| compound | space group | case | method | remark | result |
|---|---|---|---|---|---|
| Sn₃NiPt₂La₃(101̄0) | P6̄2m, #189 | 19.7 Å thick | HSE | - | density of states within about 0.2 eV of the Fermi level 0.331 states/eV per atom |
| RuFrF₆ | R3̄m, #166 | - | r2SCAN+D3(BJ) | doubtful | hole mass (harmonic mean over directions) 8.177 m_e |
| Zr4NiBi2 | I4/mcm | - | r²SCAN | - | formation energy -0.4 eV/atom |
| InSbGeTe₄ | R3m, #160 | 2D sheet, 1 monolayer | LDA | doubtful | electron affinity 4.6 eV |
| Au₄RuSc₅ | P4/mmm, #123 | substitutional Lu on the Sc site (site 1 of 3), doped with 10% lutetium | r²SCAN | - | lattice constant a 3.339 Å; lattice constant c 16.98 Å; mean distance from the doped site to its 8 nearest neighbours 2.971 Å; change in volume per atom 1.057 % |
| Ti₂SbTe₂ | R3̄m, #166 | 2D sheet, thickness of 2 layers | r2SCAN+D3(BJ) | - | cleavage energy 0.5 J/m2 |
| HfZrGa2 | I-4m2 | (100) surface, 9.6 Å film | GGA-PBEsol | - | density of states within about 0.2 eV of the Fermi level 0.850 states/eV per atom |
| V₂MgO₆ | C2/m, #12 | substitutional P on the O site (5-fold site), 1-in-36 replacement | LDA | - | net spin moment of the cell 0.996 μB; largest spin moment on one atom 0.738 μB |
| SrNi2Ge | P63/mmc | Ag substituting for Ni, 1 in 16 | MACE-MPA-0 (machine-learned potential) | - | substitution energy 0.6 eV |
| TiGeSe6 | P-1 | - | r2SCAN+D3(BJ) | - | lattice constant a 3.567 Å; lattice constant b 6.864 Å; lattice constant c 16.11 Å |
| Al₄Co₃ | R3̄m, #166 | - | GGA-PBEsol | - | density of states within about 0.2 eV of the Fermi level 0.702 states/eV per atom; shear modulus (Hill average) 91.75 GPa; Young's modulus (Hill average) 230.8 GPa; elastic constant C11 300.0 GPa; elastic constant C12 102.5 GPa; elastic constant C13 86.75 GPa |
| Cu₅Co₅Ru₂ | P3m1, #156 | substitutional Ni on the Cu site (site 3 of 5), doped with 20% nickel | BLYP | - | density of states within about 0.4 eV of the Fermi level 1.010 states/eV per atom; spin polarisation near the Fermi level -17.67 %; net spin moment of the cell 6.5 μB; largest spin moment on one atom 1.587 μB |
| Ir₂Sr₂O₇ | Fd3̄m, #227 | neutral Sr vacancy, calculated in a cell of 44 atoms | GGA-PBEsol | doubtful | net spin moment of the cell 1.549 μB |
| Zr₈C₃N₂ | C2/m, #12 | neutral C vacancy (site 1 of 2), calculated in a cell of 26 atoms | r²SCAN | - | density of states within about 0.4 eV of the Fermi level 0.507 states/eV per atom |
| NiTiHfSi₂(100) | I4̄m2, #119 | 3.8 Å thick | r2SCAN+rVV10 | - | ionization energy 3.5 eV |
| InZn₂Y₈ | C2/m, #12 | - | BEEF-vdW | doubtful: it includes the strain energy of another functional's geometry | formation energy -0.2 eV/atom |